Compound; Space group; Functional; Computed electronic band gap [eV]
tungsten vanadium sulfide WVS4; P-3m1, #164; DFT (r2SCAN); 0.0
yttrium aluminum nitride YAl3N4; Pm-3m, #221; HSEsol; 2.7